Calculated properties

| Crystal | Space group | Method | Result | experiment |
|---|---|---|---|---|
| Pb3(IO3)2Cl4 | C2/c | r2SCAN | Pugh's ductility index (B/G) 2.06; longitudinal sound velocity v_L 2.79 km/s; sound velocity v_T (shear mode) 1.51 km/s; Debye-averaged speed of sound 1.69 km/s; Debye temp. 184 K; lower limit of lattice thermal conductivity 0.43 W m-1 K-1 | - |
| α-PbO2-type stannic oxide | Pbcn, no. 60 | r2SCAN | effective mass of electrons 0.21 mₑ | SnO2 (P42/mnm): electron mass 0.3 m_e (density-of-states) |
| NbCo4Ru | F-43m | r2SCAN | Nb 4d partial density of states at the Fermi level per eV per Nb atom 0.82; Co 3d partial density of states at the Fermi level per eV per Co atom 0.58; Ru 4d partial density of states at the Fermi level per eV per Ru atom 0.71 | - |
| ErMn12 | I-4m2 | r2SCAN | mean net atomic charge of Er from Bader analysis 1.56 e; mean net atomic charge of Mn from Bader analysis -0.13 e | - |